Calculated properties

At the DFT-PBE level, SnGe2N4 (space group Pm) (-2.25% uniaxial strain along [100], other dimensions held) shows an E(ε) − E(0) of 4.165 meV/atom and a uniaxial tensile stress (negative in compression) of -3.938 GPa.

At the DFT-PBEsol level, VNbO4 (space group Cmmm) (+1.6% biaxial strain in the (001) plane, other dimensions held) shows a net magnetic moment μ of 0.30 μB per atom.

At the AM05 level, Si5GeN8 (space group Pm) (ε_biax = -0.8% in the (100) plane) shows a reciprocal of the direction-averaged inverse hole effective mass of 1.035 m_e.

At the DFT-r2SCAN level, Mg2GeSnO6 (space group Cc) shows a lattice parameter a of 10.94 Å, a unit-cell edge length b of 9.104 Å, a lattice parameter c of 5.550 Å, a theoretical density of 4.394 g cm⁻³, an average nearest-neighbor distance ⟨dNN⟩ of 1.868 Å and a lattice parameter β (conventional cell) of 113.2 degrees.